Q: What does transition-state theory with Eckart tunneling on PW6B95-D3(BJ)//ωB97X-D3(BJ) give for the gas-phase ligand exchange VOCl3 + SiH2Cl2 → VH(O)Cl2 + SiHCl3 (remark: not checked against measurements)?
A: The log₁₀ of the rate coefficient in cm³ molecule⁻¹ s⁻¹ at 100 °C in the high-pressure limit is -27.9, the log₁₀ of the rate coefficient in cm³ molecule⁻¹ s⁻¹ at 200 °C in the high-pressure limit is -25.2, the log₁₀ of the rate coefficient in cm³ molecule⁻¹ s⁻¹ at 300 °C in the high-pressure limit is -23.4 and the log₁₀ of the rate coefficient in cm³ molecule⁻¹ s⁻¹ at 400 °C in the high-pressure limit is -22.2.

Task: estimate the r2SCAN meta-GGA result for one additional F atom incorporated in an amorphous Ru80P20 matrix (individual cell, minimum-energy site, local environment: Ru at 2.17, 2.25, 2.45, 2.47 Å) (remark: a most stable site has a host atom moved to another place, and a lower one may have been missed; a learned potential made the glass).
Answer: partial charge on fluorine from Bader analysis -0.72 e, approximate partial atomic volume of fluorine 13.1 Å3 and displacement of the most displaced host atom (Ru) 2.39 Å

Task: estimate the HSE06 on r2SCAN geometries result for an O atom (bonded to 3 In; 2.85 Å from the defect) at an O vacancy with one H 3.2 Å away (charge -1; as H on metal; the missing O was bonded to 2 In, 1 Ga and 1 Zn; the metals nearest to the vacant site are Ga at 1.5 Å, In at 1.9 Å, In at 2.1 Å, Ga at 3.7 Å and In at 3.8 Å) in amorphous In-Ga-Zn oxide (In:Ga:Zn = 4:1:1) (remark: such values missed their lab check; a learned potential made the glass; it may ionize in a larger cell; metals trap two of the electrons, and in HSE06 such forms are almost never as stable as charge +1; includes a lasting rearrangement of the glass).
Answer: oxygen-17 quadrupolar coupling C_Q 4.64 MHz

Q: What does HSE06 on r2SCAN geometries give for an O atom (bonded to 1 In and 2 Ga; 2.65 Å from the defect) at an O vacancy holding one H (charge -1; as H on metal; the missing O was bonded to 2 In and 2 Ga; nearest metals Ga at 1.7 Å, Ga at 1.9 Å, In at 2.9 Å, In at 3.4 Å and In at 3.4 Å) in amorphous 3:2:1 indium-gallium-zinc oxide (remark: such values missed their lab check; a learned potential made the glass; it may ionize in a larger cell; metals trap two of the electrons, and in HSE06 such forms are almost never as stable as charge +1; includes a lasting rearrangement of the glass)?
A: The oxygen-17 quadrupolar coupling C_Q is 4.93 MHz.